ordered Ba0.5Sr0.5ZrO3 (Pmm2), +1.5% biaxial strain in the (001) plane, other dimensions held by DFT (PBEsol) → effective mass of electrons 0.54 m_0